| crystal | system | method | remark | result |
|---|---|---|---|---|
| gallium(III) arsenide | Ni substitutional on Ga (Ni_Ga) | r2SCAN | this charge state isn't settled | nearest-neighbour Ni–As distance, charge state 0 2.36 Å; off-centre displacement of the Ni atom at charge 0 0.08 Å |
| aluminium arsenide | interstitial Ni atom (Ni_i) | r2SCAN | - | nearest-neighbour Ni–As distance, charge state +1 2.35 Å |
| indium(III) arsenide | Ni substitutional on In (Ni_In) | HSE06 | - | nearest-neighbour Ni–As distance, charge state 0 2.45 Å; off-centre displacement of the Ni atom at charge 0 0.14 Å; nearest-neighbour Ni–As distance, charge state -1 2.44 Å; off-centre displacement of the Ni atom at charge -1 0.08 Å |